Within WC, B19 MoRh (+1.2% uniaxial deformation along [100]) is found to have a density of states within about 0.2 eV of the Fermi level of 0.790 states/eV per atom and a mean Fermi velocity of 5.119 10⁵ m/s.
Within rSCAN, Ba2OTe in P4/nmm (-2% biaxial strain in the (001) plane) is found to have an onset of strong absorption (10 per μm) of 3.214 eV, a reflectance at 589 nm of 18.27 %, a refractive index at 589 nm of 2.493, an extinction coefficient at 589 nm of 0.004, a refractive index at 193 nm of 2.012 and an extinction coefficient at 193 nm of 1.646.